compound, symmetry, system, method, remark, total (electronic + ionic) dielectric constant, experiment
trigonal Zn4SSe3, P3m1, -1.5% biaxial strain in the (0001) plane, GGA-PBEsol, -, 9.5, -
SrCaPb2O6, Pmc21, -, GGA-PBEsol, doubtful, 43.9, -
hexagonal TiSiC2, P63mc, -, GGA-PBEsol, doubtful, 24.1, -
SnS2, Fd-3m, -, GGA-PBEsol, doubtful, 13.7, "SnS2 (P-3m1): static permittivity = 17.8 (in the basal plane, infrared reflectivity)"
tetragonal Sr2ScSbO6, I4/m, +1.6% biaxial strain in the (110) plane, r²SCAN, -, 22.6, unstrained Sr2ScSbO6 (tetragonal): static permittivity = 12.5 (at 1 MHz)
scheelite-type scandium vanadate, I41/a, +0.75% biaxial strain in the (001) plane, r²SCAN, -, 22.8, -
orthorhombic CaInAlS4, Cmcm, -, GGA-PBEsol, -, 11.3, -
tetragonal BaSrTe2, P4/mmm, -, r²SCAN, -, 11.8, -
tetragonal Be2STe, I-42d, "+3.6% biaxial strain in the (001) plane, other dimensions held", r²SCAN, -, 8.5, -
Sr2Zn2O2SeTe, P3m1, -, GGA-PBEsol, doubtful, 11.6, -
monoclinic Rb2HOBr, P21/m, -, GGA-PBEsol, -, 6.6, -
monoclinic SrBiBO4, C2/m, -, r²SCAN, -, 29.0, -
orthorhombic barium disilicide, -, -, r²SCAN, doubtful, 17.4, -
rhombohedral KLaS2 (potassium lanthanum sulfide), R-3m, -3% uniaxial strain along [1-100], r²SCAN, -, 11.8, -
cubic CaPdF6, Fm-3m, +2% biaxial strain in the (111) plane, r²SCAN, -, 4.5, -
orthorhombic NaHClF, Pmn21, -, r2SCAN+D3(BJ)-ATM, -, 5.1, -